DFT results

[r2SCAN] Ba3Rh2Zn4 in C2/m: mean Bader charge on barium atoms = 1.15 e, mean Bader charge on rhodium atoms = -1.13 e, mean Bader charge on zinc atoms = -0.29 e